DFT results

We ran DFT (LDA) on rutile TiO2 with 2 Sc for Ti and 1 O vacancy in 8 formula units (lowest arrangement found, (001) film at 0% biaxial strain, space group Imm2, the ideal rutile cell's axes a ≤ b, single domain at 0 K and fixed strain) (remark: the same calculation in r2SCAN+rVV10 missed its lab check; undoped rutile TiO2 comes out much too soft) and found that its out-of-plane differential permittivity averaged over fields from −1 to +1 MV/cm is 38.8, its P_ind normal to the film (E = 1 MV/cm) is 3.35 μC/cm² and its energy-storage density W at 1 MV/cm normal to the film is 1.67 J/cm³.
When breakdown of CCHCCHC already adsorbed on ruthenium (10-11) into CHCCHC* and adsorbed C is calculated with harmonic transition-state theory on r²SCAN+rVV10//rev-vdW-DF2 (remark: the same calculation in rev-vdW-DF2 missed its lab check on barriers), the base-10 logarithm of the forward reaction rate constant in s⁻¹ at 200 °C is 8.9, the base-10 logarithm of the forward reaction rate constant in s⁻¹ at 300 °C is 9.6, the base-10 logarithm of the forward reaction rate constant in s⁻¹ at 400 °C is 10.1 and the log10 of the reverse reaction rate per site in s⁻¹ at unit coverages and 300 °C is 1.2.
When As(HO2)3(OH)3⁻ (aq) (octahedral, singlet, ligand bound by 3 O, protonated at O ×3; ligand, in any protonation state: peroxide) is calculated with ωB97M-V/SMD//B3LYP-D4 with no outer waters, the partial charge on As from IAO population analysis is 2.05 e, the IAO ligand charge q(HO2), mean per ligand is -0.52 e, the average IAO charge per hydroxide ligand is -0.49 e and the most positive IAO partial charge among the hydrogen atoms is 0.423 e.
We ran DFT (r2SCAN) on Si_Hf near the a-HfO2/a-InGaZnO4 interface (2.5 Å deep in the a-HfO2 layer measured from interface 2, bonded to 6 O) (remark: one site in one model; one charge is only metastable; the glass itself may hold the carrier; includes a wider rearrangement of the stack; the same calculation in HSE06 missed its lab check) and found that its Fermi level above the amorphous InGaZnO4 VBM at which charge states +1 and 0 have equal formation energy is 0.13 eV.
We ran B3LYP-D4/C-PCM on the third transition state of OH⁻ attack on the silicon nitride model cluster Si(NH2)3-NHSi(NH2)3 in aqueous solution (Si–N cleavage pathway) (3 further explicit waters, etchant at 1 mol/L, associative path; at this point: H transfer) and found that its Si-N bond distance (bond to the leaving group) is 1.899 Å and its absolute value of the imaginary frequency is 946 cm⁻¹.
We ran r²SCAN+rVV10 on a single Pd adatom on bare GaN(10-10) (remark: this method missed its lab check on metal adatoms) and found that its E_ad, free-atom reference (negative for exothermic adsorption) is -2.952 eV.
We ran DFT (r2SCAN) on a calcium substitutional on hafnium in monoclinic HfO2 (P21/c) (net charge -2 e) and found that its shortest Ca–O interatomic distance is 2.20 Å, its Ca–O stretching force constant for the nearest O atom is 5.3 eV/Å², its interatomic distance r_Ca–O (2nd nearest O) is 2.20 Å, its radial Ca–O force constant k_r (2nd closest neighbouring O atom) is 4.9 eV/Å², its Ca–O distance (3rd nearest O atom) is 2.26 Å and its spring constant for stretching between calcium and the 3rd closest oxygen atom is 3.9 eV/Å².
We ran transition-state theory on r²SCAN+rVV10 on the reaction SiHCl3(g) → SiHCl2* + Cl* (dissociative adsorption; the two halves go to the two atoms of one dimer) at whichever two nearby dimer atoms give the lowest path (bare Si and bare Si) on clean Si(001)-2×1 with +1.5% in-plane biaxial strain (lateral cell area of 2.44 nm²) (remark: this method missed its lab check on barriers; a barrierless path may exist) and found that its log10(rate/s⁻¹) per free site from the gas at 1 Torr, 400 °C is 2.4, its log10(rate/s⁻¹) per free site from the gas at 1 Torr, 600 °C is 2.2, its log10(rate/s⁻¹) per free site from the gas at 1 Torr, 800 °C is 2.1, its log10(rate/s⁻¹) per free site from the gas at 1 Torr, 1000 °C is 2.0, its lg(k/s⁻¹), adsorbed state → TS, at 400 °C is 10.9 and its lg(k/s⁻¹), adsorbed state → TS, at 600 °C is 11.1.
When an excess chlorine atom in a-Ti42Si8N50 (mean over cells, at the highest saddle of the easiest endless path) is calculated with DFT (r2SCAN) (remark: a learned potential made the glass), the distance from Cl to the nearest host atom is 2.16 Å and the coordination number of Cl is 4.7.
We ran binary-encounter-Bethe (BEB) theory on Hartree-Fock orbitals with an ωB97M-V threshold on gaseous OsOCl3 (name: trichlorooxoosmium) (remark: not checked against measurements; Hartree-Fock's electronic state may differ from DFT's) and found that its total electron-impact ionization cross section at 10 eV is 0.0187 Å², its total electron-impact ionization cross section at 12 eV is 0.157 Å², its total electron-impact ionization cross section at 15 eV is 1.11 Å², its total electron-impact ionization cross section at 20 eV is 4.14 Å², its total electron-impact ionization cross section at 30 eV is 8.76 Å² and its total electron-impact ionization cross section at 50 eV is 12.8 Å².
When the gas-phase reaction Sr(OtBu)2 → Sr(OH)(OtBu) + Me2C=CH2 is calculated with ωB97M-V//PBE0-D3(BJ) (remark: not checked against measurements), the ΔH‡_298K for a single step is 252.9 kJ/mol, the ΔG^‡ for one step at 298 K, 1 bar is 255 kJ/mol, the ΔG^‡ for one step at 500 K, 1 bar is 256 kJ/mol and the ΔG^‡ for one step at 700 K, 1 bar is 258 kJ/mol.
We ran PBEsol ΔSCF on r²SCAN+rVV10 geometries on a C atom (bonded to 2 H, C and Al, and to Al of the surface) of intact adsorbed AlEt3 on bare (110) face of NiAl (1.08 nm⁻² coverage) (remark: its lab check passed, but had no case like this) and found that its C 1s core-electron binding energy (CEBE) from E_F on a scale anchored to one measured line is 283.67 eV.
When a surface Co atom (bonded to 9 Co, and to C of the adsorbate; 0.2 Å above the adsorbate-free surface's top heavy atom; one of 2 alike) beside intact adsorbed Mo(CO)6 on clean Co(0001) (1.19 nm⁻² coverage) is calculated with r²SCAN ΔSCF on r²SCAN+rVV10 geometries (remark: its lab check passed, but had no case like this; at best metastable, as a reacted form is lower; about the mean of a spin-split line), the Co 2p3/2 relative binding energy (substrate line set to zero) is -0.09 eV, the initial-state contribution to the Co 2p3/2 core-level shift relative to the substrate peak is -0.16 eV and the screening component of the substrate-referenced cobalt 2p3/2 binding-energy shift is 0.07 eV.
When an orthorhombic (Pca2_1) Hf0.5Zr0.5O2(001) ferroelectric capacitor with Mo(110) electrodes at zero bias (8 cation planes thick, ordered alloy, bcc Mo strained to fit the film, abrupt single-domain model, polarization counted from cubic fluorite, with 1/6 O added for each outermost cation at its top interface, polarized toward the top interface, at the interface that the polarization points toward) is calculated with r²SCAN+rVV10 (remark: not checked against measurements), the 2D density of O(film)···Mo(electrode) close contacts is 13.9 per nm², the shortest contact distance between film O and electrode Mo atoms is 2.10 Å, the interatomic distance averaged over O(film)···Mo(electrode) contacts is 2.18 Å, the 2D density of Zr(film)···Mo(electrode) close contacts is 13.9 per nm², the shortest contact distance between film Zr and electrode Mo atoms is 2.85 Å and the interatomic distance averaged over Zr(film)···Mo(electrode) contacts is 3.25 Å.
We ran DFT (PBEsol) on P42/nmc tetragonal Hf0.5Zr0.5O2 containing 6.25% cerium on the metal sites (stress-free, Hf15Zr15Ce2O64 SQS supercell, one configuration) (remark: the same calculation in r2SCAN+rVV10 missed its lab check; functionals disagree widely) and found that its one third of the trace of the static dielectric tensor at fixed strain is 60.6, its lowest principal static dielectric constant at constant strain is 20.6, its intermediate principal low-frequency dielectric constant at constant strain, ionic plus electronic is 76.7 and its ε_max^S (static, largest principal value) is 84.4.
When the reaction Ru(EtCp)2 → C14H17Ru* + H* (by C-H scission; Ru(EtCp)2 = bis(ethylcyclopentadienyl)ruthenium) at a full inhibitor layer of acetic acid (bound by AcOH + OH* → C2H3O2* + H2O; 5.6 per nm²) on Cu2O(100) surface bearing 5.6 bridging OH groups per nm², representing the native oxide of copper (1.43 nm² supercell, gas pressure 10 Pa) is calculated with transition-state theory on HSE06-D3(BJ)//r²SCAN+rVV10 (remark: not checked against measurements; a higher saddle may lie on the way; its electronic state is in doubt; other bonds change too; the product can fall back, so it assumes a further step that takes 1 s; with estimated vibrations), the log10 of the net rate per site in s⁻¹ at 150 °C, for this reaction in the absence of competing ones is -44.3, the log10 of the net rate per site in s⁻¹ at 250 °C, for this reaction in the absence of competing ones is -38.5 and the log10 of the net rate per site in s⁻¹ at 350 °C, for this reaction in the absence of competing ones is -34.5.
We ran DLPNO-CCSD(T)/CBS//B3LYP-D4 plus ωB97M-V/SMD solvation on F⁻-induced Ge–Si bond scission in the SiGe model cluster GeF3-SiH3 in water (3 extra explicit H2O, [etchant] = 1 M, associative alternative to the lowest pathway found) (remark: this method missed its lab check; rough, as a constrained structure stands in for a saddle; ωB97M-V's barriers for Ge and SiGe are far above those from measured etch rates) and found that its Gibbs free energy of activation ΔG‡ at 25 °C for the greatest climb from the reactants or any previously reached minimum is 183.5 kJ/mol.
When Ta(cyclo[CCHCHCHCH])(CO)4 adsorbed on Si-terminated TaSi2(10-12) is calculated with rev-vdW-DF2 (remark: this method missed its lab check; the surface itself rearranges), the formation energy w.r.t. Ta(s) + CH4(g) + H2O(g) + H2(g) is 11.61 eV.
When amorphous indium gallium zinc oxide (In:Ga:Zn = 4:2:3 in atomic ratio) with interstitial hydrogen (average over samples) is calculated with HSE06 + transition-state theory with r²SCAN prefactors (remark: a learned potential made the glass; the activation energy is too high, to judge by measurements), the log10 defect diffusivity (cm²/s), 100 °C, E_F at conduction band minimum, trapping at q = -1 is -20.1, the log10 defect diffusivity (cm²/s), 200 °C, E_F at conduction band minimum, trapping at q = -1 is -16.0, the log10 defect diffusivity (cm²/s), 300 °C, E_F at conduction band minimum, trapping at q = -1 is -13.3 and the log10 defect diffusivity (cm²/s), 400 °C, E_F at conduction band minimum, trapping at q = -1 is -11.4.
We ran r²SCAN+rVV10 on one H2O molecule in OH-containing amorphous SiO2 (OH/Si molar ratio 1/6, cell composition Si36O75H6) (static, min.-energy site, 1 cell, d(center–nearest atom) = 1.99 Å in pristine glass, min. contact d(O···H) = 1.74 Å) (remark: the glass is a bond-switching model) and found that its q_Bader(molecule) is 0.01 e, its r_max (longest bond in the molecule) is 0.978 Å, its largest atomic displacement u_max (glass atoms only) is 0.42 Å and its distortion energy of the glass matrix is 0.21 eV.
When 1H-NbS2 monolayer, free-standing, with one top-side S point vacancy and one V atom (landing site when arriving from above) is calculated with rev-vdW-DF2, the net atomic charge of V from Bader analysis is 0.72 e, the Hirshfeld spin population of V, N↑ − N↓ is 1.25 Bohr magnetons, the total magnetic moment is 1.08 Bohr magnetons, the r_min(V–S) is 2.28 Å and the r_min(V–Nb) is 2.62 Å.
We ran ωB97M-V//ωB97X-D3(BJ) on H atom loss from the rearranged gas-phase YH3⁺ ion to give YH2⁺ (remark: not checked against measurements) and found that its energy of dissociation at 0 K is 1.79 eV.
When dissociation of adsorbed WI2 into WI* and I* on Si-terminated t-WSi2(112) (tetragonal) is calculated with optB88-vdW//rev-vdW-DF2 (remark: the same calculation in rev-vdW-DF2 missed its lab check), the reaction barrier measured from the adsorbed reactant is 0.23 eV.
When the gas-phase reaction In(NMe2)3 → In(NMe2)2 + NMe2 is calculated with ωB97M(2)//PBE0-D3(BJ) (remark: not checked against measurements), the bond dissociation enthalpy at 298 K is 237.4 kJ/mol.
We ran DD-RSH-CAM on a sodium substitutional on boron in hexagonal BN (remark: a charge may not be stable) and found that its ZPL (h⁺ capture at q = -1) is 3.54 eV, its lattice relaxation energy for hole capture by the -1 charge state is 1.35 eV, its average phonon energy for hole capture in charge state -1 is 71 meV, its classical NMP hole-capture barrier (initial charge state -1) is 0.89 eV, its emission maximum assuming radiative hole capture by a center of charge -1 is 2.19 eV and its FWHM at 300 K of the luminescence from hole capture by a centre of charge -1 is 0.78 eV.
When gaseous Ru(EtCp)(dmpd) (name: (2,4-dimethylpentadienyl)(ethylcyclopentadienyl)ruthenium (DER)) is calculated with ωB97M-V//ωB97X-D3(BJ) (remark: not checked against measurements), the vertical ionization energy is 6.97 eV and the IP_ad is 6.53 eV.
We ran scalar-relativistic MP2 on an isolated Cr⁰–Zn⁰ atom pair (collision: head-on, energy: CM frame, electronic state: lowest found) (remark: not checked against measurements; less sure, as one determinant describes the pair poorly) and found that its closest-approach distance at 30 eV is 1.258 Å.
We ran transition-state theory on r²SCAN+rVV10 on the reaction O-[C2H6ClSi]* + MoO2Cl2 → O-MoOCl2(O[C2H6ClSi])* at a full inhibitor layer of dichlorodimethylsilane (bound by SiMe2Cl2 + H* → SiC2H6Cl* + HCl; 2.8 per nm²) on non-crystalline SiO2 with 4.1 surface OH groups per square nanometer (1.45 nm² supercell, gas pressure 10 Pa) (remark: not checked against measurements; one patch of a glass that a learned potential made; the slab has a lower form; with estimated vibrations) and found that its log10(A / s⁻¹) for the reaction from the adsorbed state at 400 °C is 11.8 and its log10 k_fwd (k_fwd in s⁻¹, adsorbed reactant) at 400 °C is 0.6.
We ran ωB97M-V//ωB97X-D3(BJ) on the unimolecular decomposition of the isolated AsCl2(SH) cation to AsCl2 + SH⁺ (remark: not checked against measurements) and found that its energy of dissociation at 0 K is 3.14 eV.
We ran r²SCAN+rVV10//rev-vdW-DF2 on Rh(C2H4)2(acac) adsorbed on Rh(111) precovered with 15.9 Si per nm² (1.57 nm² cell, acac: acetylacetonate) (remark: the same calculation in rev-vdW-DF2 missed its lab check on clean surfaces; it may split as it lands; the slab's lower magnetic state isn't used; it binds differently on the clean surface) and found that its change in adsorption energy relative to the clean surface (positive = weaker binding) is 2.06 eV.
We ran LAK on r²SCAN geometries on SnO2 (space group P42/mnm) with 2.08% of the Sn atoms replaced by Sb (5.7×10²⁰ cm⁻³) (regularly spaced neutral dopants, constrained to the pristine r2SCAN cell, no SO coupling) (remark: the same calculation in HSE06 missed its lab check) and found that its computed E_g(charged) − E_g(neutral) for the undoped host with as many extra electrons in jellium is -0.001 eV, its increase in the optical gap ΔE_g,opt (undoped host, equal electron density in jellium) is 0.991 eV, its conductivity effective mass of the undoped host with an equal electron concentration in jellium is 0.350 m_0 and its intraband plasma frequency of the pure host at equal electron doping with a homogeneous neutralizing background is 1.50 eV.
We ran PBEsol ΔSCF on r²SCAN+rVV10 geometries on a surface Al atom (bonded to H and 3 O; level with the adsorbate-free surface's top heavy atom) beside reacted SiH4 (split into SiH3 (on O) and H (on Al)) on bare amorphous Al2O3 (coverage 0.90 per nm²) (remark: its lab check passed, but had no case like this; one small patch, and a learned potential made the glass; its calibration, in a metal, may not carry over; other products may be lower) and found that its Al 2p3/2 core ionization energy (relative to the vacuum level of the surface with no adsorbate, calibrated using one experimental peak) is 79.15 eV.